Computed values

crystal, space group, case, method, calculated direct band gap [eV]
GaAlN2, P3m1, "(11-20) surface, 6.3 Å film", HSE06@PBE, 3.392
ordered In0.5Ga0.5S0.5Se0.5, R3m, "2D form, 3 layers thick", PBE+D3(BJ), 1.010